DFT results

According to r2SCAN+rVV10, ZrNbSe4 [P2/m] has a net spin moment of 0.00 μB per atom.
At the r2SCAN+rVV10 level, YTe2 [Immm] shows a net spin moment of 0.00 μB per atom.
At the r2SCAN+rVV10 level, In2TeS4 [I4/m] shows a net spin moment of 0.00 μB per atom.
According to r2SCAN+rVV10, monoclinic Cu2GeS3 has a net spin moment of 0.00 μB per atom.
According to r2SCAN+U, TlBa2Cr2F11 [I4/mmm] has a net spin moment of 0.00 μB per atom.
According to r²SCAN, Sr2(CN2)Br2 [C2/m] has a net spin moment of 0.00 μB per atom.
According to r²SCAN, NbB3 [C2/c] has a net spin moment of 0.00 μB per atom.
At the r²SCAN level, CuAu-ordered CuInS2 [P-4m2] shows a net spin moment of 0.00 μB per atom.
According to r²SCAN, K2NaAlF6 [Fm-3m] has a net spin moment of 0.00 μB per atom.
At the r²SCAN level, rock-salt ZnO [Fm-3m] shows a net spin moment of 0.00 μB per atom. Measurements on ZnO (P63mc) find a saturation moment per atom of 0.0045 μB (298 K, defect-induced, 480 nm sputtered oxygen-tuned film; thicker films diamagnetic, SQUID magnetometry).
At the GGA-PBEsol level, LaMn2Si2 [I4/mmm] (remark: the magnetic order is undecided) shows a net spin moment of 0.00 μB per atom. In the lab, LaMn2Si2 (I4/mmm) shows a saturation moment per atom of 0.616 μB (ThCr2Si2 type, powder, 4.2 K, at 20 kOe, Faraday method).
According to r²SCAN, ScIr2B2 [I4/mmm] has a net spin moment of 0.00 μB per atom.
At the r²SCAN level, Nb3Co3C [Fd-3m] shows a net spin moment of 0.63 μB per atom.
According to r2SCAN+rVV10, KMgSb [P4/nmm] has a net spin moment of 0.00 μB per atom.
According to HSE, Sc4SiN3 [P63/mmc] has a net spin moment of 0.00 μB per atom.
According to r2SCAN+rVV10, AlSiTe [R-3m] has a net spin moment of 0.00 μB per atom.
According to r2SCAN+U, Mn2V3O8 [P63] has a net spin moment of 1.00 μB per atom.
According to r²SCAN, CaLu2O4 [Pnma] has a net spin moment of 0.00 μB per atom.
At the r2SCANh level, ZrGeO4 [I41/a] shows a net spin moment of 0.00 μB per atom.
At the r²SCAN level, Mn7GaN2 [P4/mmm] (remark: the magnetic order is undecided) shows a net spin moment of 0.99 μB per atom. Experimentally, Mn3.5Ga0.5N (alloy, perovskite, Pm-3m) has a saturation moment per atom of 0.143 μB (0 K).
According to HSE, Ag2CdSiTeS3 [Cm] has a net spin moment of 0.00 μB per atom.
According to r²SCAN, L12 TiPt3 [Pm-3m] has a net spin moment of 0.00 μB per atom.
At the GGA-PBEsol level, ZrB [R-3m] shows a net spin moment of 0.00 μB per atom.
At the r²SCAN level, CaLaAlO4 [I4mm] shows a net spin moment of 0.00 μB per atom.
According to r²SCAN, Y2O3 [R-3c] has a net spin moment of 0.00 μB per atom.
At the r²SCAN level, Y4GeS3 [R-3m] shows a net spin moment of 0.00 μB per atom.
At the r2SCAN+rVV10 level, GeTe [Pnma] shows a net spin moment of 0.00 μB per atom.
At the r²SCAN level, Pt5Al3 [Pbam] shows a net spin moment of 0.00 μB per atom.
At the r²SCAN level, Ca3FeRhO6 [R-3c] shows a net spin moment of 0.00 μB per atom.
At the HSE level, Hf3SnO8 [P2] shows a net spin moment of 0.00 μB per atom.
According to r²SCAN, L21 Co2MnSi has a net spin moment of 1.25 μB per atom. When it is measured, the saturation moment per atom is 1.24 μB (bulk).
At the HSE level, Ca4MnO5 [C2/m] shows a net spin moment of 0.00 μB per atom.